Simulation summary

Formula; Space group; Functional; Result
LiMn2P3O10; P21/m; hybrid DFT (HSE06); maximum magnitude of the atomic-sphere moment μ(Mn) 4.26 Bohr magnetons
Cd2CoO4; P21/c, No. 14; hybrid DFT (HSE06); maximum magnitude of the atomic-sphere moment μ(Co) 1.09 Bohr magnetons
BiFeCr2O8; C2/m, No. 12; hybrid DFT (HSE06); "maximum magnitude of the atomic-sphere moment μ(Fe) 4.01 Bohr magnetons; maximum magnitude of the atomic-sphere moment μ(Cr) 1.71 Bohr magnetons; maximum magnitude of the atomic-sphere moment μ(O) 0.20 Bohr magnetons"
TlBi2NiO6; R3, No. 146; hybrid DFT (HSE06); "maximum magnitude of the atomic-sphere moment μ(Ni) 1.75 Bohr magnetons; maximum magnitude of the atomic-sphere moment μ(O) 0.20 Bohr magnetons; maximum magnitude of the atomic-sphere moment μ(Bi) 0.10 Bohr magnetons"
CrV6Sb3O24; R3, No. 146; hybrid DFT (HSE06); maximum magnitude of the atomic-sphere moment μ(Cr) 2.38 Bohr magnetons
AgWCl6; P-1, No. 2; hybrid DFT (HSE06); maximum magnitude of the atomic-sphere moment μ(W) 0.60 Bohr magnetons
Ni2FeGeO6; P1, No. 1; hybrid DFT (HSE06); "maximum magnitude of the atomic-sphere moment μ(Fe) 3.96 Bohr magnetons; maximum magnitude of the atomic-sphere moment μ(Ni) 1.67 Bohr magnetons; maximum magnitude of the atomic-sphere moment μ(O) 0.11 Bohr magnetons"
calcite-type CoCO3; -; hybrid DFT (HSE06); maximum magnitude of the atomic-sphere moment μ(Co) 2.66 Bohr magnetons